Formula, Symmetry, System, Method, Remark, Result
Au₂Sn₃Pb, Pn3̄m, -, DFT-r2SCAN, -, ΔHf 0.0 eV atom⁻¹
Ba₂MnB₂O₆, C2/m, NM calculation, LDA+U, doubtful: it includes the strain energy of another functional's geometry, total energy relative to the ferromagnetically initialized calculation 3762 meV per Mn atom
MoSeTe, P-3m1, -, r²SCAN+D3(BJ), -, ΔHf -0.5 eV atom⁻¹
CS₁₄, R3̄m, -, HSE06+D3, -, calculated VBM–CBM gap 3.6 eV
Ru₂NiCu₂Al₅, Cm, -, SevenNet-l3i5 (machine-learned potential), -, volume per atom 14 A^3/atom
Sc₃Au₂Zn₂In₂, Cm, -, vdW-DF3-opt2, -, ΔHf -0.5 eV atom⁻¹
Na₂TlCl₅, I4mm, -, B3PW91, -, absorption edge at α = 10 μm⁻¹ 4.506 eV; spectral reflectance at 589 nm 4.646 %; RI at 589 nm 1.550; imaginary refractive index (589 nm) 0.000; RI at 193 nm 1.817; imaginary refractive index (193 nm) 0.644
Pd4In3Sn2Sb, P3m1, -, SevenNet-l3i5 (machine-learned potential), -, volume per atom 22 A^3/atom